Simulation summary

Q: What does r2SCAN+rVV10 give for tetragonal (P42/nmc) ZrO2 (clamped to the polar phase's (001) plane at +1% biaxial strain, in its own lowest orientation)?
A: The mean atomic charge of Zr from Bader analysis is 2.69 e and the mean atomic charge of O from Bader analysis is -1.35 e.